Calculated properties

Q: What does B3LYP-D4/C-PCM with no outer waters give for [Cr(H3SiO4)(H2O)5]²⁺(aq) (octahedral, quartet, ligand bound by 1 O, protonated at O ×3; ligand, in any protonation state: silicate)?
A: The Cr–O(ligand) bond length is 1.878 Å, the shortest Cr–O(water) distance is 2.011 Å and the longest Cr–OH2 bond length is 2.045 Å.